| compound | space group | system | functional | formation energy [eV atom⁻¹] |
|---|---|---|---|---|
| scheelite ZrGeO4 | - | - | HSE | -2.66 |
| GaGeF7 | C222_1 | - | r2SCAN+rVV10 | -2.71 |
| Ta2Cu | I4/mmm | spin-unpolarized | r²SCAN | 0.17 |
| BaY2WTe6 | P2_1/m | - | r²SCAN | -1.26 |